Computed values

Pt segregated at the Σ5 (310)[001] symmetric tilt grain boundary in bcc Mo, 0.78 nm² per solute atom by DFT-PBEsol (remark: the same calculation in r2SCAN missed its lab check) -> segregation energy from a substitutional site in bulk Mo (negative if bound) (most stable site) -0.90 eV
Co at the coincidence-site interface joining Mo(001) to TiN(001), substituting for Mo 1.7 Å from the interface plane, one solute atom per 0.79 nm², matched at 8:9 surface cells, rotated by 45°, TiN strained by -0.7% and -0.7% by DFT-r2SCAN (remark: not checked against measurements; an idealized interface, with no sites tried inside the TiN) -> segregation energy from a substitutional site in bulk Mo (negative if bound) -0.47 eV
niobium at the coincidence-lattice interface of molybdenum (110) with the tantalum-terminated (0001) face of WC-type TaN, most open Mo site substituted (one solute per 1.05 nm²), 15:14 commensurate cells, misorientation 0.4°, TaN strains 1.4% and -0.7% by DFT-r2SCAN (remark: not checked against measurements; an idealized interface, with no sites tried inside the TaN) -> segregation energy from a substitutional site in bulk Mo (negative if bound) 0.12 eV
aluminum at the coincidence-lattice interface between Mo(110) and the N-terminated (000-1) face of wurtzite-structure AlN, 1 solute per 0.84 nm², 6:5 surface unit cell match, twist angle 19.5°, AlN strain 1.4% and -0.6% by DFT-r2SCAN (remark: not checked against measurements; an idealized interface, with no sites tried inside the AlN) -> segregation energy from a substitutional site in bulk Mo (negative if bound) (most stable site) -0.14 eV
Al at the Mo(110)/α-quartz SiO2(0001) coincidence interface with O-terminated SiO2, 1 solute per 1.19 nm², 17:6 surface unit cell match, twist angle 4.7°, SiO2 strain -0.9% and -4.3% by DFT-r2SCAN (remark: not checked against measurements; an idealized interface, with no sites tried inside the SiO2; the partner has distorted) -> segregation energy from a substitutional site in bulk Mo (negative if bound) (most stable site) -0.70 eV